Calculated properties

Q: What does r2SCAN+rVV10 give for the reaction C5HF6O2* + H* → Hhfac at a full inhibitor layer of hexafluoroacetylacetone (enol) (bound by Hhfac + OH* → C5HO2F6* + H2O; 2.5 per nm²) on amorphous HfO$_2$ with 6.7 OH per 100 Å² of surface (simulation cell cross-section 1.19 nm²) (remark: one patch of a glass that a learned potential made)?
A: The H-O distance at the transition state (a bond that the reaction forms) is 1.00 Å, the O-H distance at the transition state (a bond that the reaction breaks) is 2.18 Å, the O-Hf distance at the transition state (a bond that the reaction breaks, shortest of 3) is 2.42 Å, the O-Hf distance at the transition state (a bond that the reaction breaks, longest of 3) is 3.20 Å, the lower bound on the transition state's imaginary frequency is 288 cm-1 and the zero-point correction to the activation barrier is -0.04 eV.

Task: estimate the r2SCAN+rVV10 result for the reaction O-H* + O-Hf(OH)3* → (O)2Hf(OH)2* + H2O (condensation; following O-H* + HfCl4 → O-HfCl3* + HCl and then O-HfCl3* + H2O → O-HfCl2(OH)* + HCl and then O-HfCl2(OH)* + H2O → O-HfCl(OH)2* + HCl and then O-HfCl(OH)2* + H2O → O-Hf(OH)3* + HCl; the grafted Hf is bonded to one O and one OH of the surface) on amorphous SiO2 with 4.1 OH per nm² (1.45 nm² cell) (remark: one patch of a glass that a learned potential made).
Answer: H-O distance at the transition state (a bond that the reaction forms) 1.17 Å, Hf-O distance at the transition state (a bond that the reaction forms) 2.58 Å, O-H distance at the transition state (a bond that the reaction breaks) 1.25 Å, Hf-O distance at the transition state (a bond that the reaction breaks) 2.13 Å and lower bound on the transition state's imaginary frequency 548 cm-1

Task: estimate the r2SCAN+rVV10 result for the reaction PhSH → SPh* + H* (by S-H scission; PhSH = benzenethiol) on amorphous Al$_2$O$_3$ with 7.2 OH per 100 Å² of surface (simulation cell cross-section 1.11 nm²) (remark: one patch of a glass that a learned potential made; the slab has a lower form).
Answer: H-O distance at the transition state (a bond that the reaction forms) 1.25 Å, S-Al distance at the transition state (a bond that the reaction forms) 2.46 Å, S-H distance at the transition state (a bond that the reaction breaks) 1.66 Å and lower bound on the transition state's imaginary frequency 889 cm-1